Calculated properties

hexagonal NaGeP [P63mc, no. 186] / PET-OMAD-S (machine-learned potential) / incompressibility: 42 GPa
monoclinic Li2AlIrO4 [P2/m, no. 10], under biaxial strain of +1% in the (100) plane / PBEsol / softest optical mode frequency at q = 0 (negative if unstable): 129.0 cm-1 / mean electronic dielectric constant ε∞: 4.573 / n∞ (orientational average): 2.138